When TlCeZnSe3 (Cmcm) is calculated with r2SCAN+rVV10, the average Bader volume per Tl atom is 30.9 Å3, the average Bader volume per Ce atom is 20.8 Å3, the average Bader volume per Zn atom is 14.3 Å3 and the average Bader volume per Se atom is 34.4 Å3.
When palladium gallium fluoride (PdGaF₅) (Immm, No. 71) is calculated with r2SCAN, the electron effective mass is 7.30 m₀.
We ran r2SCAN on intermetallic Y₃ZnGa₃Sn₂ (P-62m, No. 189) and found that its average volume per atom is 22 Å3/atom.
We ran r2SCAN+U on CaFeO3 (Imma) and found that its ε′(633 nm) is 3.8 and its ε_2 at 633 nm is 4.5.
We ran r2SCAN+rVV10 on strontium copper antimonide (SrCuSb₂) (P4/nmm, No. 129) and found that its imaginary part of the interband dielectric function at 3 eV is 7.7 and its imaginary part of the interband dielectric function at 5 eV is 8.0.
When potassium calcium uranium sulfide (K₂Ca₂US₆) (C2/m, No. 12) is calculated with r2SCAN+rVV10 shifted to the HSE06 gap, the static refractive index n(0) is 2.15, the high-frequency dielectric constant is 4.61, the real part of the complex refractive index at 589 nm is 2.30, the long-wavelength birefringence is 0.120, the Δn(589 nm) is 0.176 and the photon energy at which the direct absorption coefficient reaches 1 μm⁻¹ is 2.88 eV.
We ran r2SCAN on intermetallic LaCu (Pm-3m, No. 221) and found that its imaginary part of the interband dielectric function at 3 eV is 9.1 and its imaginary part of the interband dielectric function at 5 eV is 7.8.
When intermetallic Ni₄Cu₃Ga₂ (P-3m1, No. 164) is calculated with r2SCAN, the absorption cross section per unit volume of a small sphere in water from 400 to 700 nm is 24 μm²/μm³ and the absorption cross section per unit volume of a small sphere in water from 700 to 1350 nm is 5.0 μm²/μm³.
We ran r2SCAN on gallium iridium oxide (GaIr₂O₆) (P321, No. 150) and found that its DOS(E_F) (with SOC) is 0.48 per eV per atom.
We ran r2SCAN+rVV10 on VO₅P (P4/n, No. 85) and found that its P–O nearest-neighbor distance is 1.53 angstrom and its V–O nearest-neighbor distance is 1.58 angstrom.
When CoKTeO₆ (P312, No. 149) is calculated with r2SCAN+U shifted to the HSE06 gap, the static refractive index n(0) is 2.23, the high-frequency dielectric constant is 4.97, the real part of the complex refractive index at 589 nm is 2.64, the long-wavelength birefringence is 0.294, the Δn(589 nm) is 0.589 and the photon energy at which the direct absorption coefficient reaches 1 μm⁻¹ is 2.18 eV.
We ran r2SCAN+U+rVV10 on potassium silver manganese chloride (K₃AgMnCl₆) (R-3c, No. 167) and found that its average volume per atom is 25 Å3/atom.
We ran HSE06 on cesium gold telluride (CsAuTe) (Pmma, No. 51) and found that its calculated band gap E_g is 1.8 eV.
We ran r2SCAN on Bi2MgHfO6 (P21/c) and found that its EFG V_zz (Bi) is -13.1 ×10²¹ V/m², its bismuth electric field gradient (EFG) asymmetry parameter is 0.60, its Bi quadrupolar coupling constant C_Q (absolute value) is 134 MHz, its highest-frequency Bi NQR line is 21.6 MHz, its EFG V_zz (Mg) is -0.34 ×10²¹ V/m² and its magnesium electric field gradient (EFG) asymmetry parameter is 0.92.
When thallium manganese oxide (TlMn₂O₄) (C2/c, No. 15) is calculated with r2SCAN+U, the DOS(E_F) is 0.14 per eV per atom.
When Ag₄ClF₃ (Pmmn, No. 59) is calculated with r2SCAN, the Ag–F nearest-neighbor distance is 2.33 angstrom and the Ag–Cl nearest-neighbor distance is 2.55 angstrom.
We ran r2SCAN on intermetallic Mg₄NiGa (C2/c, No. 15) and found that its reflectivity for light of wavelength 450 nm is 70 %, its reflectivity for light of wavelength 550 nm is 69 %, its reflectivity for light of wavelength 633 nm is 70 % and its reflectivity for light of wavelength 650 nm is 70 %.
When potassium uranium fluoride (K₃UF₇) (I4₁/a, No. 88) is calculated with r2SCAN+U, the DOS effective mass m_d* of the conduction band is 32 m₀, the effective density of states in the conduction band at 300 K is 4.5e+21 cm^-3, the energy of the next same-spin conduction band above the lowest conduction band is 0.00 eV, the energy offset to the CBM of the other spin channel is 0.87 eV, the effective hole mass for density of states calculations is 47 m₀ and the N_V (300 K) is 8.1e+21 cm^-3.
We ran r2SCAN+rVV10 on In4As3S (I-42m) and found that its average Bader volume per In atom is 24.4 Å3, its average Bader volume per As atom is 33.5 Å3 and its average Bader volume per S atom is 31.0 Å3.
When C₁₅H₁₅F₃N₄O₂ (P-1, No. 2) is calculated with r2SCAN+rVV10, the 2p orbital population per C atom (occupied states) is 2.6, the band center ε_2p − E_VBM of occupied C states is -5.60 eV, the 1s orbital population per H atom (occupied states) is 0.6, the band center ε_1s − E_VBM of occupied H states is -6.80 eV, the 2p orbital population per O atom (occupied states) is 4.7 and the band center ε_2p − E_VBM of occupied O states is -4.42 eV.
When YOCl (R-3m) is calculated with r2SCAN+SOC, the r2SCAN+SOC band gap is 4.78 eV.
When intermetallic TiPt₃Ga (C2/c, No. 15) is calculated with r2SCAN, the DOS(E_F) (with SOC) is 0.39 per eV per atom.
We ran r2SCAN on intermetallic Ti₃Pd₄Sn₂ (P-3m1, No. 164) and found that its unscreened free-carrier plasma energy ħω_p is 2.52 eV, its lowest principal unscreened plasma frequency is 1.87 eV, its first (lowest) plasmon energy is 13.64 eV, its opaque-surface solar absorptance α_sol is 47 %, its light transmittance τ_v of a 10 nm layer is 25 % and its width of the energy range where the principal components of Re ε differ in sign is 0.00 eV.
When Rb2LiAuH4 (Fddd) is calculated with r2SCAN+SOC, the r2SCAN+SOC band gap is 2.53 eV.
When scandium titanium gallium carbide (Sc₂Ti₄Ga₃C₃) (C2/c, No. 15) is calculated with r2SCAN, the EFG V_zz (Sc) is 2.53 ×10²¹ V/m², the scandium electric field gradient (EFG) asymmetry parameter is 0.14, the Sc quadrupolar coupling constant C_Q (absolute value) is 13.4 MHz and the highest-frequency Sc NQR line is 2.88 MHz.
When Al (P4₁32, No. 213) is calculated with r2SCAN, the elastic stiffness constant C11 is 102 GPa, the elastic stiffness constant C12 is 70.1 GPa and the elastic stiffness constant C44 is 24.3 GPa.
We ran r2SCAN on Sc₅As₄Te (Immm, No. 71) and found that its plasma frequency is 3.06 eV, its Fermi velocity v_F (rms) is 6.01 ×10⁵ m/s, its figure of merit ρ_0λ is 32.6 ×10⁻¹⁶ Ω m², its minimum unscreened plasma frequency is 2.45 eV, its largest intraband plasma frequency is 3.46 eV and its figure of merit ρλ along the optimal transport axis is 26.6 ×10⁻¹⁶ Ω m².
We ran r2SCAN on Os₂Lu₂Si₂C (C2/m, No. 12) and found that its imaginary part of the interband dielectric function at 0.5 eV is 9.9, its imaginary part of the interband dielectric function at 0.75 eV is 17, its imaginary part of the interband dielectric function at 1 eV is 15, its imaginary part of the interband dielectric function at 1.25 eV is 21, its imaginary part of the interband dielectric function at 1.5 eV is 22 and its imaginary part of the interband dielectric function at 2 eV is 15.
When FeSr₂O₃Cl (P4/nmm, No. 129) is calculated with r2SCAN, the ⟨μ_spin(Fe)⟩ including induced moments is 4.72 Bohr magnetons.
When intermetallic La₈NiAu₂ (C2/m, No. 12) is calculated with r2SCAN, the ε′(633 nm) is -11 and the ε_2 at 633 nm is 23.
When strontium vanadium nitride (Sr₃VN₃) (P6₃/m, No. 176) is calculated with r2SCAN, the hole effective mass m_h* in the (001) plane is 48 m₀ and the hole effective mass along [001] is 0.90 m₀.
When hafnium titanium telluride (HfTi₂Te₄) (C2/m, No. 12) is calculated with r2SCAN+rVV10, the modulus of rigidity is 39.4 GPa, the tensile modulus is 95.6 GPa, the Poisson ratio (ν) is 0.21, the mass per unit volume is 7.31 g/cc, the bulk modulus is 55.1 GPa and the universal elastic anisotropy index is 0.40.